{"formula": "ZrHfS2Te2", "sg": "Cm, no. 8", "xc": "HSE06+D3(BJ)", "calculated lowest direct band-gap energy E_dir [eV]": 0.699}
{"formula": "Ge2Bi2Se5", "sg": "Cm", "case": "(010) surface, 11.5 Å film", "xc": "r2SCAN+rVV10", "calculated lowest direct band-gap energy E_dir [eV]": 1.129}
{"formula": "MgCd2Se3", "sg": "P-3m1", "case": "(10-10) surface, 3.4 Å film", "xc": "HSEsol", "calculated lowest direct band-gap energy E_dir [eV]": 1.650}
{"formula": "NbFrF6(11-20) surface", "sg": "R-3, no. 148", "case": "8.1 Å thick layer", "xc": "r2SCAN meta-GGA", "calculated lowest direct band-gap energy E_dir [eV]": 6.074}
{"formula": "ScSeCl", "sg": "Pmmn, no. 59", "case": "2D slab, thickness 1 layer", "xc": "HSE06+D3", "calculated lowest direct band-gap energy E_dir [eV]": 2.560, "directionally averaged hole effective mass (harmonic mean) [m_e]": 0.355}
{"formula": "Bi2Sb2Se3Te3", "sg": "P2/m, no. 10", "xc": "r2SCAN meta-GGA", "calculated lowest direct band-gap energy E_dir [eV]": 0.152}
{"formula": "BeNaP", "sg": "P63/mmc, no. 194", "xc": "HSE06 hybrid DFT", "calculated lowest direct band-gap energy E_dir [eV]": 2.461}
{"formula": "Pb5S2Se3(001) surface", "sg": "Immm, no. 71", "case": "10.6 Å thick layer", "xc": "HSE06 hybrid DFT", "calculated lowest direct band-gap energy E_dir [eV]": 0.381}